tetragonal BeTl$_{2}$GeTe$_{4}$(001) surface (space group I$\bar{4}$2m), d$_{slab}$ = 6.5 Å
functional: r2SCAN
ionization potential (IP): 4.8 eV

wurtzite CuH(11$\bar{2}$0) surface, d$_{slab}$ = 8.5 Å
functional: PBEsol
ionization potential (IP): 4.6 eV

monoclinic HfO$_{2}$(010) surface (space group C2/m), d$_{slab}$ = 11.8 Å
functional: TM
ionization potential (IP): 6.5 eV

monoclinic RbCrI$_{3}$(100) surface (space group C2/m), d$_{slab}$ = 20.4 Å
functional: HSE12
ionization potential (IP): 5.5 eV